Simulation summary

Cu2Al3 (P-3m1), bismuth substituting for aluminum (11-fold site), 1 in 18
functional: r2SCAN
ΔE_sub: 2.19 eV